Within hybrid DFT (HSE06), Mn on As's site in As2Se3 (space group C2/m) (on the 4i site with 6 Se neighbours at a mean 2.68 Å) (remark: this charge state isn't settled) is found to have a minimum Mn–Se interatomic distance in charge state -3 of 2.65 angstrom and a Mn displacement from the ideal lattice site, charge state -3 of 0.21 angstrom.